TlInGa2I4 in P2/m by r2SCAN+rVV10 -> 4s-projected electron count per Ga site in the occupied bands 2.0, occupied Ga 4s band center relative to the valence band maximum -4.17 eV, 4p-projected electron count per Ga site in the occupied bands 1.1, 5p-projected electron count per I site in the occupied bands 5.1, occupied I 5p band center relative to the valence band maximum -2.83 eV
LaNiCuSn2 in P4/nmm by r2SCAN -> 3d-projected electron count per Cu site in the occupied bands 9.7, Cu 3d-band center vs. EF (occupied states) -3.44 eV, 5s-projected electron count per Sn site in the occupied bands 1.4, Sn 5s-band center vs. EF (occupied states) -7.67 eV, 5p-projected electron count per Sn site in the occupied bands 3.0, Sn 5p-band center vs. EF (occupied states) -2.92 eV